{"compound": "AsIn4P2Sb", "space_group": "Cm, no. 8", "system": "neutral copper in an interstitial position, 32-atom supercell", "method": "SG4", "calculated gap between filled and empty levels [eV]": 0.000}
{"compound": "PbCd3Se2Te2", "space_group": "Cm", "system": "Bi substituting for Te (next to 4 Cd), 1 in 8", "method": "hybrid DFT (HSE06)", "calculated gap between filled and empty levels [eV]": 0.000}